1. delafossite CuInO2 [R-3m], (10-10) surface, 5.8 Å film: revPBE+D3(BJ) vacuum work function 5.48 eV